Calculated properties

With optB88-vdW, we obtain for Zr6AlSiC4 (P-6m2) a near-Fermi-level density of states (DOS, window half-width ≈ 0.4 eV) of 0.292 states/eV per atom. With vdW-DF-C09, we obtain for In7GaGeSe7 (P3m1) a near-Fermi-level density of states (DOS, window half-width ≈ 0.4 eV) of 0.145 states/eV per atom. With GGA-PBEsol, we obtain for CaMgTe2Se8 (I-4) (at a pressure of 4 GPa) a near-Fermi-level density of states (DOS, window half-width ≈ 0.4 eV) of 0.430 states/eV per atom. Calculations on Ge2Sn (P3m1) with GGA-PBE yield a near-Fermi-level density of states (DOS, window half-width ≈ 0.4 eV) of 0.146 states/eV per atom. Calculations on Ba5Bi3 (P63/mcm) (+2% strain along the [1-100] axis, no transverse cell relaxation) with GGA-PBEsol (remark: doubtful) yield a near-Fermi-level density of states (DOS, window half-width ≈ 0.4 eV) of 0.455 states/eV per atom. Calculations on MgNiFe4O8 (R3m) (-1.6% equibiaxial strain in (0001)) with GGA-PBEsol (remark: not the ground state; doubtful: the cells may be in different spin or electronic states, so their differences needn't come from the stated change) yield a near-Fermi-level density of states (DOS, window half-width ≈ 0.4 eV) of 0.766 states/eV per atom, a DOS spin polarization near EF of -59.32 %, a highest spin magnetic moment among all atomic sites of 3.434 μB, a strain energy of 30.91 meV per atom and a direction-averaged in-plane stress σip (positive for tension) of -4.959 GPa. With GGA-PBE, we obtain for FeCoB (Amm2) (-1.5% uniaxial strain along [100]) a near-Fermi-level density of states (DOS, window half-width ≈ 0.4 eV) of 0.884 states/eV per atom, a DOS spin polarization near EF of -35.76 %, a highest spin magnetic moment among all atomic sites of 2.093 μB, a strain energy of 1.825 meV per atom and a tension-positive uniaxial stress of -4.453 GPa. With GGA-PBE, we obtain for hafnium monosilicide (P63/mmc) a near-Fermi-level density of states (DOS, window half-width ≈ 0.4 eV) of 0.228 states/eV per atom and an energy relative to the Pnma phase of 664.0 meV per atom.